Computed values

According to rSCAN, TiCuAgF₈ [P3m1] has a magnetic moment of 0.1 μB/atom.

At the mBEEF level, an Ag-on-Mg substitution in Mg₂Ni₃As [P6₃/mmc] (1 in 12) (remark: doubtful: it includes the strain energy of another functional's geometry) shows an energy of substitution of 1.0 eV.

At the HSE06+D3 level, ordered ZrSnS₃.₅Se₀.₅ [Pm] shows a cell volume per atom of 24 A^3/atom.

According to BEEF-vdW, TaW2Mo [Imm2] has an average DOS within approximately ±0.4 eV of the Fermi level of 0.432 states/eV per atom.

According to HSE12, the (010) surface plane of La₃Ni₄Si₂ [C2/m] (6.0 Å film) has a workfunction of 3.1 eV.

At the hybrid DFT (HSE06) level, the (001) surface of Cu2ZrS3 [C2/m] (19.2 Å film) shows an E_vac − E_CBM of 3.9 eV.

According to DFT (PBEsol), Pd₅SnSe [P4/mmm] has an average DOS within approximately ±0.4 eV of the Fermi level of 0.570 states/eV per atom.

According to DFT (PBEsol), Pt₂Pd₈Bi [C2/m] has a formation energy per atom of -0.1 eV atom⁻¹.

At the DFT (r2SCAN) level, the (100) surface of Ag4In5 [C2/m] (5.0 Å film) shows a surface energy of 0.6 J/m².

At the PET-OMat-S (machine-learned potential) level, the (010) surface of Ca2AlSi [Amm2] (6.6 Å film) shows a surface energy of 0.8 J/m².

At the DFT (PBEsol) level, the (110) surface of Zr2FePd [P4/mmm] (4.5 Å film) shows an average DOS within approximately ±0.2 eV of the Fermi level of 0.689 states/eV per atom and a largest local magnetic moment (spin contribution) of 0.000 Bohr magnetons.

At the HISS level, Sc₄RuAg [P4/mmm] shows an average DOS within approximately ±0.4 eV of the Fermi level of 0.478 states/eV per atom.

At the DFT (r2SCAN) level, a Sb-on-S substitution in Ti₂S₃ [R3̄] (1 in 18) shows an energy of substitution of 2.7 eV.

At the BEEF-vdW level, Hg substituting for Cd in Y2CdGe2 [P4/mbm] (1 in 6) shows an average DOS within approximately ±0.4 eV of the Fermi level of 0.330 states/eV per atom.

According to hybrid DFT (HSE06), the (100) surface plane of Fr₅AuBr₄ [I4/mmm] (5.2 Å film) has an E_vac − E_CBM of 1.4 eV.

At the DFT-LDA level, a neutral Ga vacancy (site 4 of 4) in Ga4Al4Se7S [P3m1] (48-atom cell, from the pure elements) (remark: doubtful: it includes the strain energy of another functional's geometry) shows a defect formation energy of 1.8 eV.

At the vdW-DF3-opt1 level, the (100) surface plane of RhGeO₄ [Cmmm] (12.6 Å film) shows a workfunction of 6.8 eV.

According to DFT (r2SCAN), a Zr-on-Sn substitution in ilmenite CdSnO₃ [R3̄] (25% Zr) has a theoretical maximum bandgap in the neighbourhood of the Fermi energy of 2.197 eV and a theoretical energy gap between occupied and unoccupied states of 2.197 eV. Measurements on undoped CdSnO3 (ilmenite, R-3) find a band gap of 3.07 eV.

According to DFT (r2SCAN), a (110)-cut slab of ErPd₂Sn (about 9 Å thick, with Li for the outermost Er) has a largest local magnetic moment (spin contribution) of 2.853 Bohr magnetons.

At the DFT (PBEsol) level, ε-HFeO₂ [Pmn2₁] shows a magnetic moment of 0.2 μB/atom.

According to HSE12s, the (110) surface plane of TiNi₄ [I4/m] (15.9 Å film) has an average DOS within approximately ±0.2 eV of the Fermi level of 0.628 states/eV per atom.

At the DFT (PBEsol) level, a (101) film of CoAu5 (about 11 Å thick ({331} on the underlying cubic axes), with Zn for the outermost Au) shows an average DOS within approximately ±0.2 eV of the Fermi level of 0.646 states/eV per atom, a degree of spin polarisation around E_F of -52.38 % and a largest local magnetic moment (spin contribution) of 1.834 Bohr magnetons.

According to DFT (r2SCAN), the (001) surface plane of Pt₂Pd₂Sn [C2/m] (13.3 Å film) has a surface energy of 1.9 J/m².

According to DFT (PBEsol), CsCl-type LaAg [Pm-3m] has a formation energy per atom of -0.2 eV atom⁻¹.

According to hybrid DFT (HSE06), Li₂CdGeS₄ [Fmm2] has a theoretical band gap E_g of 3.4 eV. In the lab, Li2CdGeS4 (Pmn21) shows an optical gap of 3.1 eV (diffuse-reflectance spectroscopy).

At the DFT (r2SCAN) level, a neutral Cu antisite on the Al site in La₂Cu₃Al [P6₃/mmc] (36-atom cell) shows an average outward displacement of the defect's nearest neighbors of -0.024 Å and a largest displacement magnitude among host-lattice atoms of 0.040 Å.

According to r²SCAN+rVV10, Ge substituting for Mn in YMn3Al4O12 [Im-3] (1 in 6) (remark: not the ground state) has a M_tot per cell of 21 Bohr magnetons and a largest local magnetic moment (spin contribution) of 4.490 Bohr magnetons.

According to DFT (r2SCAN), a neutral Ga antisite on the As site (next to 2 Ga and 2 In) in ordered In₀.₂₅Ga₀.₅Al₀.₂₅As [Amm2] (64-atom cell) has a theoretical maximum bandgap in the neighbourhood of the Fermi energy of 0.284 eV and a theoretical energy gap between occupied and unoccupied states of 0.284 eV.

At the DFT (r2SCAN) level, a Ge-on-Si substitution (site 5 of 5) in TaW₄Si₁₀ [I4/mmm] (10% Ge) shows an average DOS within approximately ±0.4 eV of the Fermi level of 0.163 states/eV per atom.

At the mBEEF level, Ti3RhCo5Ir3 [P2/m] (remark: doubtful: it includes the strain energy of another functional's geometry) shows a Ti₃RhCo₈–Ti₃RhIr₈ mixing energy (P2/m endmembers as reference) of 37.52 meV atom⁻¹.

At the DFT (r2SCAN) level, the (110) surface plane of BaScZn₂ [P4/mmm] (7.5 Å film) shows a workfunction of 2.8 eV.

According to DFT (PBEsol), a Zn-on-Ag substitution in Ba₃UAgS₆ [R3̄c] (1 in 4) has an energy of substitution of 0.4 eV.